{"compound": "amorphous InGaZnO4 of low density (5.53 g/cm³)", "system": "In atom (bonded to 5 O; 3.01 Å from the defect) at interstitial H (charge -1; as a hydroxyl; nearest metals In at 2.5 Å, In at 2.7 Å, Ga at 2.9 Å, In at 3.0 Å and Ga at 3.0 Å)", "method": "LAK on r2SCAN geometries", "remark": "such values missed their lab check, which had only other elements; a learned potential made the glass; it may ionize in a larger cell; metals trap two of the electrons, and in HSE06 such forms are almost never as stable as charge +1", "quadrupole coupling C_Q of ¹¹⁵In [MHz]": 180}
{"compound": "amorphous In-Ga-Zn-O (In:Ga:Zn = 5:1:6)", "system": "In atom (bonded to 5 O; 3.55 Å from the defect) at interstitial H (charge +1; as a hydroxyl; nearest metals In at 2.6 Å, In at 2.6 Å, In at 2.7 Å, In at 2.8 Å and Zn at 3.5 Å)", "method": "HSE06 on r2SCAN geometries", "remark": "such values missed their lab check, which had only other elements; a learned potential made the glass; includes a lasting rearrangement of the glass", "quadrupole coupling C_Q of ¹¹⁵In [MHz]": 243}
{"compound": "amorphous In-Ga-Zn oxide (In:Ga:Zn = 4:1:1)", "system": "In atom (bonded to 5 O at 2.07 to 2.25 Å), defect-free, quenched sample 1", "method": "LAK on r2SCAN geometries", "remark": "such values missed their lab check, which had only other elements; a learned potential made the glass", "quadrupole coupling C_Q of ¹¹⁵In [MHz]": -215}
{"compound": "a-InZnO (In:Zn = 2:1)", "system": "In atom (bonded to 5 O and 1 H; to 5 O without the defect; 2.08 Å from the defect) at an O vacancy holding one H (charge +1; as H on metal; the missing O was bonded to 3 In and 1 Zn; nearest metals Zn at 1.8 Å, In at 2.1 Å, In at 2.3 Å, In at 2.6 Å and In at 3.4 Å)", "method": "r2SCAN", "remark": "such values missed their lab check, which had only other elements; a learned potential made the glass", "quadrupole coupling C_Q of ¹¹⁵In [MHz]": 198, "field-gradient asymmetry η": 0.49}
{"compound": "a-InGaO (In:Ga = 2:1)", "system": "In atom (bonded to 5 O and 1 H; to 6 O without the defect; 2.17 Å from the defect) at an O vacancy holding two H (charge 0; as two H on metals; the missing O was bonded to 3 In and 1 Ga; nearest metals Ga at 1.9 Å, In at 2.2 Å, In at 2.3 Å, In at 2.5 Å and In at 3.4 Å)", "method": "HSE06 on r2SCAN geometries", "remark": "such values missed their lab check, which had only other elements; a learned potential made the glass", "quadrupole coupling C_Q of ¹¹⁵In [MHz]": -234}
{"compound": "amorphous In-Ga-Zn-O (In:Ga:Zn = 5:1:3)", "system": "In atom (bonded to 5 O; 3.46 Å from the defect) at an O vacancy holding two H (charge 0; as two H on metals; the missing O was bonded to 3 In and 1 Zn; nearest metals In at 2.0 Å, In at 2.5 Å, Zn at 2.5 Å, In at 2.7 Å and In at 2.8 Å)", "method": "r2SCAN", "remark": "such values missed their lab check, which had only other elements; a learned potential made the glass; includes a lasting rearrangement of the glass", "quadrupole coupling C_Q of ¹¹⁵In [MHz]": -177, "field-gradient asymmetry η": 0.35}
{"compound": "a-InGaO (In:Ga = 3:1)", "system": "In atom (bonded to 6 O at 2.03 to 2.38 Å), no defects, quench #3", "method": "HSE06 on r2SCAN geometries", "remark": "such values missed their lab check, which had only other elements; a learned potential made the glass", "quadrupole coupling C_Q of ¹¹⁵In [MHz]": -209}
{"compound": "amorphous In-Ga-Zn-O (In:Ga:Zn = 2:1:1)", "system": "In atom (bonded to 5 O at 2.07 to 2.31 Å), no defects, quench #2", "method": "HSE06 on r2SCAN geometries", "remark": "such values missed their lab check, which had only other elements; a learned potential made the glass", "quadrupole coupling C_Q of ¹¹⁵In [MHz]": 223}
{"compound": "amorphous In-Ga-Zn-O (In:Ga:Zn = 2:1:3)", "system": "In atom (bonded to 5 O; 3.22 Å from the defect) at an O vacancy (charge 0; the missing O was bonded to 1 In, 2 Ga and 1 Zn; nearest metals Ga at 1.5 Å, In at 1.9 Å, Zn at 2.0 Å, Ga at 2.4 Å and In at 3.2 Å)", "method": "HSE06 on r2SCAN geometries", "remark": "such values missed their lab check, which had only other elements; a learned potential made the glass", "quadrupole coupling C_Q of ¹¹⁵In [MHz]": -289}
{"compound": "amorphous In-Ga-Zn oxide (In:Ga:Zn = 2:1:2)", "system": "In atom (bonded to 6 O; 3.49 Å from the defect) at an O vacancy holding one H (charge -1; as H on metal; the missing O was bonded to 1 In, 1 Ga and 2 Zn; nearest metals Ga at 1.5 Å, In at 1.9 Å, Zn at 2.2 Å, In at 3.0 Å and In at 3.6 Å)", "method": "LAK on r2SCAN geometries", "remark": "such values missed their lab check, which had only other elements; a learned potential made the glass; metals trap two of the electrons, and in HSE06 such forms are almost never as stable as charge +1", "quadrupole coupling C_Q of ¹¹⁵In [MHz]": 242}
{"compound": "a-In2O3", "system": "In atom (bonded to 5 O and 1 H; to 5 O without the defect; 2.23 Å from the defect) at interstitial H (charge -1; as H on metal; nearest metals In at 1.8 Å, In at 2.2 Å, In at 2.8 Å, In at 3.4 Å and In at 3.5 Å)", "method": "LAK on r2SCAN geometries", "remark": "such values missed their lab check, which had only other elements; a learned potential made the glass; usually not the lowest form at this charge; the sign means little, as η is near 1", "quadrupole coupling C_Q of ¹¹⁵In [MHz]": -162}
{"compound": "amorphous In-Ga-Zn-O (In:Ga:Zn = 2:2:1)", "system": "In atom (bonded to 5 O at 2.06 to 2.20 Å) (the higher in coupling of 2 such), no defects, quench #5", "method": "r2SCAN with semicore states", "remark": "such values missed their lab check, which had only other elements; a learned potential made the glass", "quadrupole coupling C_Q of ¹¹⁵In [MHz]": 201}